DFT results

Tl$_{2}$TeS$_{4}$ [No. 12] / r2SCAN+D3(BJ) / volumetric mass density 5.930 g/cm3 / mean NN distance 2.530 Å / lattice parameter a 12.06 Å / b lattice parameter 3.906 Å / unit-cell parameter c 9.503 Å / angle between the a and c axes of the conventional cell 123.8 deg